First-principles data

Cu6TaNbSe8 in No. 216, titanium on the tantalum site, under the most favorable growth conditions for the defect by r²SCAN with HSE06 band edges (remark: further charges may be stable) -> formation energy for EF in the middle of the band gap -0.32 eV
GaSe2 in No. 1, chlorine on the selenium site, Wyck. 1a, frac. coords. 0.5 0.89 0.24, most defect-favoring growth limit by r²SCAN+rVV10 with HSE06 band edges -> formation energy for EF in the middle of the band gap 1.14 eV